amorphous phase of In-Ga-Zn-O with 2:3:1 cation stoichiometry, O atom (bonded to 1 In and 2 Ga; 3.31 Å from the defect) at an O vacancy holding one H (charge +1; as H on metal; the missing O was bonded to 2 In, 1 Ga and 1 Zn; nearest metals Ga at 2.1 Å, In at 2.2 Å, Zn at 2.3 Å, In at 2.9 Å and Ga at 3.5 Å) by LAK on r2SCAN geometries (remark: such values missed their lab check; a learned potential made the glass) -> ¹⁷O quadrupole coupling C_Q (eQV_zz/h) 5.72 MHz
amorphous Ga-Zn oxide (Ga:Zn = 2:1), O atom (bonded to 1 Ga and 2 Zn at 1.81 to 1.94 Å), defect-free, quenched sample 4 by r2SCAN with semicore states (remark: such values missed their lab check; a learned potential made the glass) -> ¹⁷O quadrupole coupling C_Q (eQV_zz/h) 5.21 MHz
gallium zinc oxide (amorphous, 5 Ga per 1 Zn), O atom (bonded to 2 Ga and 1 Zn at 1.82 to 2.07 Å), melt-quench model no. 6, without defects by r2SCAN with semicore states (remark: such values missed their lab check; a learned potential made the glass) -> ¹⁷O quadrupole coupling C_Q (eQV_zz/h) -7.05 MHz
indium gallium oxide (amorphous, 1 In per 5 Ga), O atom (bonded to 3 Ga; 2.98 Å from the defect) at interstitial H (charge -1; as a hydroxyl; nearest metals Ga at 2.2 Å, Ga at 2.4 Å, In at 2.7 Å, In at 3.0 Å and Ga at 3.2 Å) by LAK on r2SCAN geometries (remark: such values missed their lab check; a learned potential made the glass; metals trap two of the electrons, and in HSE06 such forms are almost never as stable as charge +1; includes a lasting rearrangement of the glass; the sign means little, as η is near 1) -> ¹⁷O quadrupole coupling C_Q (eQV_zz/h) -4.75 MHz
amorphous phase of In-Ga-Zn-O with 1:4:1 cation stoichiometry, O atom (bonded to 2 Ga and 1 Zn at 1.87 to 1.96 Å), melt-quench model no. 7, without defects by LAK on r2SCAN geometries (remark: such values missed their lab check; a learned potential made the glass) -> ¹⁷O quadrupole coupling C_Q (eQV_zz/h) 2.69 MHz
indium zinc oxide (amorphous, 2 In per 1 Zn), O atom (neighbours Zn at 2.03 Å (which has 4 O), Zn at 2.08 Å (4 O), In at 2.09 Å (5 O), In at 2.17 Å (5 O); 3.36 Å from the defect) at an O vacancy (charge +2; the missing O was bonded to 3 In; nearest metals In at 2.0 Å, In at 2.3 Å, Zn at 3.3 Å, In at 3.3 Å and In at 3.6 Å) by LAK on r2SCAN geometries (remark: such values missed their lab check; a learned potential made the glass; the structure isn't a minimum in HSE06; includes a lasting rearrangement of the glass) -> ¹⁷O quadrupole coupling C_Q (eQV_zz/h) -2.54 MHz, asymmetry ηQ of the quadrupole coupling tensor 0.63
amorphous phase of In-Ga-Zn-O with 3:2:1 cation stoichiometry, O atom (bonded to 1 In and 2 Ga; 2.58 Å from the defect) at an O vacancy (charge +2; the missing O was bonded to 3 In and 1 Ga; nearest metals In at 2.3 Å, In at 2.4 Å, Ga at 2.4 Å, In at 2.5 Å and Ga at 3.7 Å) by LAK on r2SCAN geometries (remark: such values missed their lab check; a learned potential made the glass) -> ¹⁷O quadrupole coupling C_Q (eQV_zz/h) 4.36 MHz
amorphous Ga-Zn oxide (Ga:Zn = 1:5), O atom (bonded to 4 Zn; 2.65 Å from the defect) at an O vacancy (charge +2; the missing O was bonded to 5 Zn; nearest metals Zn at 2.3 Å, Zn at 2.3 Å, Zn at 2.4 Å, Zn at 2.6 Å and Zn at 2.7 Å) by LAK on r2SCAN geometries (remark: such values missed their lab check; a learned potential made the glass; includes a lasting rearrangement of the glass) -> ¹⁷O quadrupole coupling C_Q (eQV_zz/h) -2.93 MHz
gallium zinc oxide (amorphous, 1 Ga per 1 Zn), O atom (bonded to 2 Ga and 1 Zn; 2.65 Å from the defect) at an O vacancy holding one H (charge -1; as H on metal; the missing O was bonded to 2 Ga and 2 Zn; nearest metals Ga at 1.7 Å, Zn at 2.1 Å, Ga at 2.3 Å, Zn at 2.4 Å and Zn at 2.8 Å) by LAK on r2SCAN geometries (remark: such values missed their lab check; a learned potential made the glass; it may ionize in a larger cell; metals trap two of the electrons; the sign means little, as η is near 1) -> ¹⁷O quadrupole coupling C_Q (eQV_zz/h) -4.12 MHz
amorphous phase of In-Ga-Zn-O with 1:2:1 cation stoichiometry, O atom (bonded to 1 In, 1 Ga and 2 Zn at 1.92 to 2.19 Å), melt-quench model no. 5, without defects by r2SCAN with semicore states (remark: such values missed their lab check; a learned potential made the glass) -> ¹⁷O quadrupole coupling C_Q (eQV_zz/h) 1.36 MHz
amorphous phase of In-Ga-Zn-O with 2:1:3 cation stoichiometry, O atom (bonded to 1 In and 3 Zn; 3.35 Å from the defect) at an O vacancy (charge 0; the missing O was bonded to 1 In and 2 Zn; nearest metals Zn at 1.2 Å, In at 1.8 Å, Zn at 2.5 Å, Zn at 3.3 Å and Zn at 3.3 Å) by LAK on r2SCAN geometries (remark: such values missed their lab check; a learned potential made the glass) -> ¹⁷O quadrupole coupling C_Q (eQV_zz/h) 2.49 MHz
indium gallium oxide (amorphous, 1 In per 1 Ga), O atom (of a hydroxyl; neighbours In at 2.16 Å (which has 5 O), In at 2.36 Å (6 O); H at 0.976 Å; 0.98 Å from the defect) at interstitial H (charge +1; as a hydroxyl; nearest metals In at 2.6 Å, In at 2.6 Å, In at 3.0 Å, In at 3.4 Å and In at 3.4 Å) by r2SCAN (remark: such values missed their lab check; a learned potential made the glass) -> ¹⁷O quadrupole coupling C_Q (eQV_zz/h) -6.29 MHz, asymmetry ηQ of the quadrupole coupling tensor 0.62
amorphous phase of In-Ga-Zn-O with 3:1:1 cation stoichiometry, O atom (bonded to 3 In at 2.04 to 2.23 Å), melt-quench model no. 6, without defects by r2SCAN with semicore states (remark: such values missed their lab check; a learned potential made the glass) -> ¹⁷O quadrupole coupling C_Q (eQV_zz/h) 6.24 MHz
amorphous In-Zn oxide (In:Zn = 1:2), O atom (bonded to 1 In and 2 Zn; 3.73 Å from the defect) at an O vacancy holding one H (charge +1; as H on metal; the missing O was bonded to 5 Zn; nearest metals Zn at 1.9 Å, Zn at 2.0 Å, Zn at 2.1 Å, Zn at 2.4 Å and Zn at 2.5 Å) by r2SCAN (remark: such values missed their lab check; a learned potential made the glass) -> ¹⁷O quadrupole coupling C_Q (eQV_zz/h) 4.23 MHz, asymmetry ηQ of the quadrupole coupling tensor 0.75